Calculated properties

reaction Ir(C2H4)2Cp(g) + 15/7 AlH(CH3)2(g) → IrAl(s) + 8/7 AlCp(g) + 2 C2H4(g) + 25/7 CH4(g) by ωB97M(2) with measured sublimation enthalpies and rev-vdW-DF2's formation energy of the solid (remark: the same calculation in ωB97M-V missed its lab check) -> reaction enthalpy ΔH at T = 298 K -2.86 eV
reaction Ni(tmeda)Cl2(g) + 2/7 O2(g) → Ni(s) + 6/7 tmeda(g) + 2/7 HCN(g) + 4/7 CO(g) + 2 HCl(g), tmeda: tetramethylethylenediamine by ωB97M-V with measured sublimation enthalpies (remark: this method missed its lab check) -> reaction enthalpy ΔH at T = 298 K 1.01 eV
reaction TiCpCl3(g) + 7/2 SiH3CH3(g) → TiSi2(s) + 17/6 CH3CCH(g) + 3/2 SiCl2(g) + 22/3 H2(g) by CCSD(T) with measured sublimation enthalpies and rev-vdW-DF2's formation energy of the solid -> reaction enthalpy ΔH at T = 298 K 8.46 eV
reaction Ru(CH3)Cp(CO)2(g) + 2 HCHO(g) → Ru(s) + 3 C2H2(g) + 4 CO(g) + 3 H2(g) by ωB97M(2) with measured sublimation enthalpies (remark: the same calculation in ωB97M-V missed its lab check) -> reaction enthalpy ΔH at T = 298 K 7.46 eV
reaction Ir(C2H4)2(acac)(g) → Ir(s) + 2 CH2CO(g) + 2 C2H4(g) + 1/2 C2H2(g) + H2(g), acac: acetylacetonate by CCSD(T) with measured sublimation enthalpies -> reaction enthalpy ΔH at T = 298 K 3.93 eV
reaction Cu(hfac)(vtms)(g) + 11/2 H2O2(g) → Cu(s) + vtms(g) + 5 CO2(g) + 3 H2O(g) + 6 HF(g), hfac: hexafluoroacetylacetonate, vtms: vinyltrimethylsilane, SiC5H12 by ωB97M(2) with measured sublimation enthalpies (remark: the same calculation in ωB97M-V missed its lab check) -> reaction enthalpy ΔH at T = 298 K -20.15 eV
reaction 2 Ni(dmap)2(g) + 13 AlH(CH3)2(g) → Ni2Al3(s) + 4 Al(dmap)(CH3)2(g) + 6 Al(CH3)3(g) + 13/2 H2(g), dmap: 1-dimethylamino-2-propoxide by ωB97M-V with measured sublimation enthalpies and rev-vdW-DF2's formation energy of the solid (remark: this method missed its lab check) -> reaction enthalpy ΔH at T = 298 K -17.43 eV
reaction 3 Ni(tmeda)Cl2(g) + 1/2 [AlCl3]2(g) + 9/2 H2(g) → Ni3Al(s) + 3 tmeda(g) + 9 HCl(g), tmeda: tetramethylethylenediamine by CCSD(T) with measured sublimation enthalpies and rev-vdW-DF2's formation energy of the solid -> reaction enthalpy ΔH at T = 298 K 6.50 eV
the reaction W(CO)6(g) + 6 N2O(g) → W(s) + 6 CO2(g) + 6 N2(g) by CCSD(T) with measured sublimation enthalpies -> reaction enthalpy ΔH at T = 298 K -19.95 eV
reaction MoCp2Cl2(g) + 2 AlH3(N(CH3)3)(g) → Mo(s) + 2 AlCl(g) + 2 N(CH3)3(g) + 5/2 CH2CHCCH(g) + 3 H2(g) by ωB97M-V with measured sublimation enthalpies (remark: this method missed its lab check) -> reaction enthalpy ΔH at T = 298 K 6.39 eV
the reaction CoCp(CO)2(g) + 1/2 CH3CH(CH3)OH(g) → Co(s) + CpH(g) + 1/2 CH3C(CH3)O(g) + 2 CO(g) by ωB97M(2) with measured sublimation enthalpies (remark: the same calculation in ωB97M-V missed its lab check) -> reaction enthalpy ΔH at T = 298 K 3.27 eV
reaction of gaseous MoF6 with 21/2 equivalents of gaseous SiH2Cl2 to give solid MoSi2, 3/2 SiF4(g), 7 SiHCl3(g) and 7 H2(g) by ωB97M(2) with measured sublimation enthalpies and rev-vdW-DF2's formation energy of the solid (remark: the same calculation in ωB97M-V missed its lab check) -> reaction enthalpy ΔH at T = 298 K -10.29 eV